We ran r2SCAN on Mg3Hg4S5Se2 (space group R3m) and found that its volume is 25.6 Å³ per atom.

We ran r2SCAN+D3(BJ) on CdMgS2 (space group Pmn21) and found that its volume is 23.6 Å³ per atom.

We ran PBEsol on BaCuBSe₃ (space group C2/m) (under 2 GPa pressure) and found that its volume is 22.1 Å³ per atom.

When Ca₂PbI₆ (space group C2/m) is calculated with HSE06, the computed VBM–CBM gap is 3.72 eV.

When TiVNi (space group I4mm) is calculated with PBEsol, the bulk modulus is 173 GPa.

We ran r2SCAN on TaRu₅Si₄ (space group P4/mmm) (under 8 GPa pressure) and found that its volume is 12.6 Å³ per atom.

We ran HSE12 on Ru₂CuAl₃ (space group P4/mmm) and found that its lowest q = 0 optical phonon frequency ν_opt (minus sign if imaginary) is 119.0 cm-1.

We ran PBEsol on ordered Na₀.₅Li₁.₅ZrSe₃ (space group C2) and found that its average electron effective mass is 0.52 m_e.

When TiCo₂Al₃ (space group P4/mmm) is calculated with HISS, the computed VBM–CBM gap is 0.00 eV.

When Ti₂GeO (space group R3m) is calculated with MACE-MPA-0 (machine-learned potential) (remark: doubtful: it relaxed to a cell whose proportions differ from the given one's by over 8%), the lowest q = 0 optical phonon frequency ν_opt (minus sign if imaginary) is 116.6 cm-1.

When YZnPO (space group P4/nmm) is calculated with AM05, the E_f is -1.87 eV per atom.

When LuNi₂P₂ (space group P-3m1) is calculated with PBEsol, the DOS within ~0.2 eV of E_F is 0.741 states/eV per atom, the direction-averaged ω_p is 4.906 eV, the intraband plasma frequency ω_p (E ∥ ab) is 4.994 eV, the free-carrier plasma energy in the c direction is 4.726 eV, the directionally averaged resistivity–mean free path product is 10.24 10⁻¹⁶ Ω m² and the ab-plane ρ × λ is 9.731 10⁻¹⁶ Ω m².

We ran HISS on In₄Sb₃N (space group P-43m) (remark: doubtful: it includes the strain energy of another functional's geometry) and found that its InSb–InN mixing energy (F-43m endmembers as reference) is 259.2 meV/atom.

We ran PBEsol on In₂Si₂O₇ (indium disilicate) (space group C2/m) (uniaxially strained by +2% along [001], zero transverse strain) and found that its computed direct band gap is 2.740 eV.

We ran r2SCAN+D3(BJ) on Cs₂TeO₄ (cesium tellurate) (space group I4/mmm) and found that its lowest q = 0 optical phonon frequency ν_opt (minus sign if imaginary) is 81.48 cm-1, its average high-frequency dielectric constant is 3.751, its polarization-averaged long-wavelength refractive index is 1.937 and its refractive index difference n_e − n_o is -0.154.

We ran AM05+SOC on YPt₂B₂C (yttrium platinum borocarbide) (space group I4/mmm) (remark: doubtful: it includes the strain energy of another functional's geometry) and found that its E_f is -0.61 eV per atom.

When RbCdIrCl6 (space group P312) is calculated with TM (remark: doubtful), the hole effective mass (harmonic mean over directions) is 2.924 m_e.

When Y₂Zr₂Ag (space group I4/mmm) is calculated with PBEsol, the DOS within ~0.2 eV of E_F is 1.176 states/eV per atom, the modulus of rigidity (Hill average) is 33.23 GPa, the modulus of elasticity (Hill average) is 86.74 GPa, the elastic constant C11 is 120.8 GPa, the elastic constant C12 is 36.87 GPa and the elastic constant C13 is 62.90 GPa.

We ran r2SCAN on LaGd₂In (space group P4/mmm) (remark: not the ground state) and found that its net magnetization is 3.81 μB per atom.

We ran PBEsol on ordered K₀.₅Rb₁.₅ZnSe₂ (space group Cm) and found that its low-frequency dielectric constant is 8.7.

When ullmannite-type IrSbSe is calculated with r2SCAN, the volume is 20.1 Å³ per atom.

When ScGe2InSeS4 (space group Cm) is calculated with evGW0@r2SCAN, the computed direct band gap is 1.625 eV.

When Mg₂Cu₃Si (space group R-3m) is calculated with PBEsol, the lowest q = 0 optical phonon frequency ν_opt (minus sign if imaginary) is 104.6 cm-1.

We ran HSE06 on In₄Sn₄BiSb₃ (space group P-43m) and found that its computed VBM–CBM gap is 0.00 eV.